compound & symmetry & theory & result \\
\hline
CaCd4F10 & I4/mmm & DFT-r2SCAN & ab-plane hole mass 2.5 mₑ; c-axis hole effective mass 15 mₑ \\
AgGeO(AsO4) & C2/c, no. 15 & DFT-r2SCAN & hole effective mass along b 2.9 mₑ; hole mass 3° off the bc-plane normal 4.3 mₑ; effective mass of holes at 3° to the c-axis 8.8 mₑ \\
Ca4Fe9O17 & P1, no. 1 & r2SCAN+U & hole effective mass along the a axis 1.0 mₑ \\
NaCrSeS & R3m, no. 160 & DFT-r2SCAN & ab-plane hole mass 2.6 mₑ; c-axis hole effective mass 8.7 mₑ \\
C16H12O10 & P-1, no. 2 & r2SCAN+rVV10 & mh at 9° to the (001) plane normal 3.8 mₑ; hole effective mass at 20° from [1−10] 7.4 mₑ; hole effective mass at 14° from [110] 25 mₑ \\
beta-zirconium diiodide & - & r2SCAN+rVV10 & hole effective mass along b 0.76 mₑ; c-axis hole effective mass 0.84 mₑ; hole effective mass along the a axis 1.1 mₑ \\
GaCl4 & C2/m, no. 12 & r2SCAN+rVV10 & hole effective mass along b 2.7 mₑ; hole effective mass along the a axis 2.8 mₑ; effective hole mass along the ab-plane normal 35 mₑ \\
C9H13Cl2N3O & P-1 & r2SCAN+rVV10 & hole mass 19° off the bc-plane normal 1.5 mₑ; hole effective mass at 13° from [01−1] 4.5 mₑ \\
CsMgCoH6 & P312, no. 149 & DFT-r2SCAN & ab-plane hole mass 33 mₑ \\
Pb(HF2)2 & Fddd, no. 70 & DFT-r2SCAN & c-axis hole effective mass 1.4 mₑ; hole effective mass along the a axis 3.5 mₑ; hole effective mass along b 5.8 mₑ \\
RbC3O3 (rubidium rhodizonate) & C2/m, no. 12 & DFT-r2SCAN & hole effective mass at 4° from the a axis 3.4 mₑ; hole effective mass along b 8.2 mₑ; mh at 4° to the (001) plane normal 21 mₑ \\
Li2CdZnF6 & R3, no. 146 & DFT-r2SCAN & ab-plane hole mass 5.7 mₑ; c-axis hole effective mass 4.1 mₑ \\
Cs4UO5 & I4/m, no. 87 & DFT-r2SCAN & ab-plane hole mass 10 mₑ; c-axis hole effective mass 22 mₑ \\
C23H28NO3P & P1, no. 1 & r2SCAN+rVV10 & hole effective mass at 2° from [011] 7.3 mₑ; hole mass 2° off the bc-plane normal 12 mₑ \\
NaCr2RhO8 & C2/m, no. 12 & DFT-r2SCAN & hole effective mass along b 0.96 mₑ; effective mass of holes at 4° to the c-axis 12 mₑ \\
K2BaNp2S7 & I4/mmm, no. 139 & r2SCAN+rVV10 & ab-plane hole mass 1.0 mₑ \\
Rb3VO3S & R3c, no. 161 & r2SCAN+rVV10 & ab-plane hole mass 17 mₑ; c-axis hole effective mass 38 mₑ \\
Co5O8 & C2 & r2SCAN+U & hole effective mass along b 4.7 mₑ; hole mass 12° off the bc-plane normal 7.0 mₑ; effective mass of holes at 12° to the c-axis 7.5 mₑ \\
Sr2BiAlSe5 & Cmc21, no. 36 & r2SCAN+rVV10 & hole effective mass along the a axis 0.58 mₑ; c-axis hole effective mass 0.76 mₑ; hole effective mass along b 2.1 mₑ \\
HgMnCl4 & R-3m & r2SCAN+U+rVV10 & ab-plane hole mass 2.1 mₑ \\
Pb5Zr3Ti2O15 (PZT 60/40) & Cm, no. 8 & DFT-r2SCAN & hole effective mass at 12° from the a axis 0.52 mₑ; hole effective mass along b 1.1 mₑ; mh at 12° to the (001) plane normal 1.1 mₑ \\
Tl3PrPm2Te6 & C2/m & r2SCAN+rVV10 & effective hole mass along the ab-plane normal 0.19 mₑ; hole effective mass along b 0.25 mₑ; hole effective mass along the a axis 0.25 mₑ \\
Al(SeH)Se & Pma2, no. 28 & r2SCAN+rVV10 & c-axis hole effective mass 0.73 mₑ; hole effective mass along b 0.91 mₑ; hole effective mass along the a axis 1.8 mₑ \\
K2CoBr4 & P21/m & r2SCAN+U+rVV10 & hole effective mass along b 5.4 mₑ; hole effective mass perpendicular to the bc plane 6.9 mₑ; c-axis hole effective mass 12 mₑ \\